Task: estimate the r2SCAN meta-GGA result for an isolated Y solute atom in Nb₄Ni₂N in Fd3̄m, No. 227 (remark: it replaces Nb; with a chemical potential of -0.46 eV for the replaced atom).
Answer: E_sol relative to the pure solute element 0.38 eV